r2SCAN run on AuBe5-type LuCu5 finished: 5d orbital population per Lu atom (occupied states) = 2.6, occupied Lu 5d band center relative to the Fermi level = -2.90 eV, 4f orbital population per Lu atom (occupied states) = 14, occupied Lu 4f band center relative to the Fermi level = -4.72 eV, 3d orbital population per Cu atom (occupied states) = 9.7, occupied Cu 3d band center relative to the Fermi level = -3.16 eV
r2SCAN run on SrZn3Al4 (space group P4/mmm) finished: 3d orbital population per Zn atom (occupied states) = 9.9, occupied Zn 3d band center relative to the Fermi level = -7.72 eV, 3p orbital population per Al atom (occupied states) = 2.6, occupied Al 3p band center relative to the Fermi level = -3.24 eV
r2SCAN run on Sr-Ni-Rh-Ga compound SrNiRh2Ga4 (space group No. 166) finished: 3d orbital population per Ni atom (occupied states) = 8.9, occupied Ni 3d band center relative to the Fermi level = -2.10 eV, 4d orbital population per Rh atom (occupied states) = 8.4, occupied Rh 4d band center relative to the Fermi level = -2.76 eV, 4s orbital population per Ga atom (occupied states) = 1.2, occupied Ga 4s band center relative to the Fermi level = -6.87 eV
r2SCAN run on Sr-Pt-Zn-Ga compound Sr2Pt4Zn3Ga (space group No. 115) finished: 4p orbital population per Ga atom (occupied states) = 2.5, occupied Ga 4p band center relative to the Fermi level = -3.52 eV
r2SCAN run on thallium chromium protactinium sulfide Tl3Cr2PaS6 (space group No. 12) finished: 6s orbital population per Tl atom (occupied states) = 1.7, occupied Tl 6s band center relative to the Fermi level = -5.85 eV, 6p orbital population per Tl atom (occupied states) = 1.1, 3d orbital population per Cr atom (occupied states) = 4.7, occupied Cr 3d band center relative to the Fermi level = -3.28 eV, 6d orbital population per Pa atom (occupied states) = 2.7
r2SCAN run on K3(SeO4)F (space group No. 140) finished: 2p orbital population per F atom (occupied states) = 5.9, VBM-referenced center of mass of the occupied F 2p partial DOS = -0.60 eV
r2SCAN run on Cu-Ga compound Cu5Ga (space group No. 189) finished: 3d orbital population per Cu atom (occupied states) = 9.8, occupied Cu 3d band center relative to the Fermi level = -3.28 eV, 4s orbital population per Ga atom (occupied states) = 1.3, occupied Ga 4s band center relative to the Fermi level = -7.44 eV, 4p orbital population per Ga atom (occupied states) = 3.0, occupied Ga 4p band center relative to the Fermi level = -4.09 eV
r2SCAN run on lanthanum platinum germanide La3PtGe3 (space group No. 12) finished: 4s orbital population per Ge atom (occupied states) = 1.3, occupied Ge 4s band center relative to the Fermi level = -8.59 eV, 4p orbital population per Ge atom (occupied states) = 2.8, occupied Ge 4p band center relative to the Fermi level = -2.53 eV
r2SCAN run on yttrium bismuth oxide YBi15O24 (space group No. 6) finished: 4d orbital population per Y atom (occupied states) = 1.2, VBM-referenced center of mass of the occupied Y 4d partial DOS = -2.62 eV, 6s orbital population per Bi atom (occupied states) = 1.7, VBM-referenced center of mass of the occupied Bi 6s partial DOS = -8.15 eV, 6p orbital population per Bi atom (occupied states) = 1.5, VBM-referenced center of mass of the occupied Bi 6p partial DOS = -3.33 eV
r2SCAN run on Mg-Co-In compound MgCo4In (space group No. 216) finished: 3d orbital population per Co atom (occupied states) = 7.8, occupied Co 3d band center relative to the Fermi level = -2.84 eV, 5s orbital population per In atom (occupied states) = 1.4, occupied In 5s band center relative to the Fermi level = -6.71 eV, 5p orbital population per In atom (occupied states) = 3.0, occupied In 5p band center relative to the Fermi level = -3.77 eV
r2SCAN run on Mo-Pt-Zn compound MoPt2Zn (space group No. 123) finished: 4d orbital population per Mo atom (occupied states) = 5.2, occupied Mo 4d band center relative to the Fermi level = -3.18 eV, 5d orbital population per Pt atom (occupied states) = 9.0, occupied Pt 5d band center relative to the Fermi level = -4.21 eV, 3d orbital population per Zn atom (occupied states) = 10, occupied Zn 3d band center relative to the Fermi level = -7.76 eV
r2SCAN run on Y-Sc-Ag-Ga compound YScAgGa (space group No. 216) finished: 4d orbital population per Y atom (occupied states) = 2.2, occupied Y 4d band center relative to the Fermi level = -2.27 eV, 3d orbital population per Sc atom (occupied states) = 1.7, occupied Sc 3d band center relative to the Fermi level = -1.73 eV, 4d orbital population per Ag atom (occupied states) = 9.7, occupied Ag 4d band center relative to the Fermi level = -5.37 eV
r2SCAN+rVV10 run on silver indium tin telluride Ag2InSnTe4 (space group No. 121) finished: 4d orbital population per Ag atom (occupied states) = 9.9, occupied Ag 4d band center relative to the Fermi level = -4.48 eV, 5s orbital population per In atom (occupied states) = 1.2, occupied In 5s band center relative to the Fermi level = -6.72 eV, 5p orbital population per In atom (occupied states) = 1.7, 5s orbital population per Sn atom (occupied states) = 1.7
r2SCAN run on Zr2Fe2RhIrAl2 (space group No. 115) finished: 4d orbital population per Zr atom (occupied states) = 3.1, VBM-referenced center of mass of the occupied Zr 4d partial DOS = -3.01 eV, 3d orbital population per Fe atom (occupied states) = 7.0, VBM-referenced center of mass of the occupied Fe 3d partial DOS = -1.36 eV, 4d orbital population per Rh atom (occupied states) = 8.3, VBM-referenced center of mass of the occupied Rh 4d partial DOS = -3.36 eV
r2SCAN+rVV10 run on Pd-Bi compound PdBi4 (space group No. 125) finished: 4d orbital population per Pd atom (occupied states) = 9.3, occupied Pd 4d band center relative to the Fermi level = -3.44 eV, 6s orbital population per Bi atom (occupied states) = 1.9, occupied Bi 6s band center relative to the Fermi level = -10.94 eV, 6p orbital population per Bi atom (occupied states) = 3.0, occupied Bi 6p band center relative to the Fermi level = -3.05 eV
r2SCAN run on AlTa6C3S6 (space group No. 12) finished: 3p orbital population per Al atom (occupied states) = 1.7, 5d orbital population per Ta atom (occupied states) = 3.8, 2p orbital population per C atom (occupied states) = 3.3, occupied C 2p band center relative to the Fermi level = -5.25 eV, 3p orbital population per S atom (occupied states) = 4.6, occupied S 3p band center relative to the Fermi level = -4.58 eV
r2SCAN+rVV10 run on Ce(NH3)6(BH4)3 (space group No. 18) finished: 4f orbital population per Ce atom (occupied states) = 1.2, VBM-referenced center of mass of the occupied Ce 4f partial DOS = -0.23 eV, 2p orbital population per B atom (occupied states) = 2.8, VBM-referenced center of mass of the occupied B 2p partial DOS = -4.05 eV
r2SCAN run on O3-NaScO2 finished: 3d orbital population per Sc atom (occupied states) = 1.2, VBM-referenced center of mass of the occupied Sc 3d partial DOS = -2.03 eV, 2p orbital population per O atom (occupied states) = 5.1, VBM-referenced center of mass of the occupied O 2p partial DOS = -1.51 eV
r2SCAN run on Ti-Fe-Ag compound Ti8FeAg3 (space group No. 123) finished: 3d orbital population per Ti atom (occupied states) = 2.9, occupied Ti 3d band center relative to the Fermi level = -1.36 eV, 3d orbital population per Fe atom (occupied states) = 7.0, occupied Fe 3d band center relative to the Fermi level = -1.82 eV, 4d orbital population per Ag atom (occupied states) = 9.7, occupied Ag 4d band center relative to the Fermi level = -5.41 eV
r2SCAN run on sodium actinium niobium nitride NaAcNbN3 (space group No. 15) finished: 2p orbital population per N atom (occupied states) = 4.1, VBM-referenced center of mass of the occupied N 2p partial DOS = -2.12 eV
r2SCAN run on Ca-Ag-Sn compound CaAg9Sn2 (space group No. 166) finished: 4d orbital population per Ag atom (occupied states) = 9.9, occupied Ag 4d band center relative to the Fermi level = -4.87 eV, 5s orbital population per Sn atom (occupied states) = 1.8, occupied Sn 5s band center relative to the Fermi level = -6.70 eV, 5p orbital population per Sn atom (occupied states) = 2.9, occupied Sn 5p band center relative to the Fermi level = -2.79 eV
r2SCAN run on TlTaTeO6 (space group No. 149) finished: 6s orbital population per Tl atom (occupied states) = 1.9, VBM-referenced center of mass of the occupied Tl 6s partial DOS = -2.27 eV, 6p orbital population per Tl atom (occupied states) = 0.4, VBM-referenced center of mass of the occupied Tl 6p partial DOS = -3.13 eV, 5d orbital population per Ta atom (occupied states) = 2.3, VBM-referenced center of mass of the occupied Ta 5d partial DOS = -4.34 eV
r2SCAN+rVV10 run on C10H23N2O2PS2 (space group P-1) finished: 2p orbital population per C atom (occupied states) = 2.9, VBM-referenced center of mass of the occupied C 2p partial DOS = -4.89 eV, 1s orbital population per H atom (occupied states) = 0.6, VBM-referenced center of mass of the occupied H 1s partial DOS = -5.00 eV, 3p orbital population per P atom (occupied states) = 1.5, VBM-referenced center of mass of the occupied P 3p partial DOS = -6.50 eV
r2SCAN+rVV10 run on Ba2ZnSbP (space group No. 11) finished: 5p orbital population per Sb atom (occupied states) = 4.7, VBM-referenced center of mass of the occupied Sb 5p partial DOS = -1.74 eV, 3p orbital population per P atom (occupied states) = 4.9, VBM-referenced center of mass of the occupied P 3p partial DOS = -1.53 eV